Simulation summary

DFT (r2SCAN) gives tetragonal AgPd2V(110) (P4/mmm) (9.8 Å thick) a work function Φ of 4.48 eV.

DFT-PBEsol gives tetragonal ZnCu4La5(101) (P4/mmm) (7.1 Å thick) a work function Φ of 3.31 eV.

hybrid DFT (HSE06) predicts that tetragonal NbTi2Sb(110) (P4/mmm) (12.2 Å thick) has a work function Φ of 4.23 eV.

hybrid DFT (HSE06) predicts that the (010) surface of CrIr5 (Cmmm) (11.4 Å film) (remark: doubtful) has a work function Φ of 5.44 eV.

r2SCAN+rVV10 predicts that orthorhombic NiNbGe(100) (Pnma) (9.4 Å thick) has a work function Φ of 4.86 eV.

AM05 predicts that hexagonal In3AuNi2Y3(10-10) (P-62m) (13.0 Å thick) has a work function Φ of 2.91 eV.

HISS predicts that orthorhombic W2Si(010) (Fddd) (8.4 Å thick) has a work function Φ of 4.22 eV.

DFT (r2SCAN) gives monoclinic MoV9(110) (C2/m) (8.0 Å thick) a work function Φ of 4.25 eV.

DFT-PBEsol predicts that the (11-20) surface of Ti2NAs (R3m) (4.7 Å film) has a work function Φ of 4.09 eV.

HISS+SOC gives orthorhombic CuAgLa2(100) (Pmn2_1) (4.7 Å thick) a work function Φ of 2.91 eV.

DFT (r2SCAN) gives a (010) film of Zr3Pt3ZnAl2 (about 12 Å thick ({10-10} on the underlying hexagonal axes), with Cu for the outermost Pt) a work function Φ of 3.74 eV.

DFT-PBEsol predicts that the (100) surface of BaPt2Zn2 (I4/mmm) (4.3 Å film) has a work function Φ of 3.57 eV.

DFT (r2SCAN) predicts that hexagonal NiHfGe(10-10) (P6_3mc) (10.6 Å thick) has a work function Φ of 4.92 eV.

DFT (LDA) gives the (11-20) surface of RbMnVCl6 (P312) (9.5 Å film) (remark: doubtful: the cells may differ in a second way, such as a distortion that only some of them made, so their differences needn't come from the stated change) a work function Φ of 5.36 eV.

DFT (r2SCAN) gives tetragonal CuNb2Ti(110) (P4mm) (4.6 Å thick) a work function Φ of 4.30 eV.

DFT-PBEsol predicts that orthorhombic VHfO4(001) (Pmmm) (10.0 Å thick) has a work function Φ of 6.94 eV.

DFT (r2SCAN) predicts that tetragonal Al4Ni3Rh(110) (P4/mmm) (10.2 Å thick) has a work function Φ of 4.85 eV.

vdW-DF-cx predicts that the (100) surface of Y2Ni2Ga (Immm) (4.1 Å film) has a work function Φ of 2.81 eV.

DFT-PBEsol gives the (11-20) surface of Ba2Pt6GaAs (R-3m) (10.0 Å film) a work function Φ of 4.38 eV.

optB88-vdW gives the (10-11) surface of Co4Pd (R-3m) (8.8 Å film) a work function Φ of 4.51 eV.

hybrid DFT (HSE06) predicts that rhombohedral Zn6NiIrBa2(11-20) (R-3m) (13.2 Å thick) has a work function Φ of 3.14 eV.

r2SCAN+D3(BJ) gives orthorhombic SnTi2(001) (Cmcm) (11.1 Å thick) a work function Φ of 4.21 eV.

DFT-PBEsol gives a (101)-oriented film of WTi2Si2 (~11 Å thick, indexed on the ordered crystal's axes) a work function Φ of 4.03 eV.

DFT-PBEsol gives orthorhombic SnGa2AuSr(100) (Imm2) (4.4 Å thick) a work function Φ of 3.91 eV.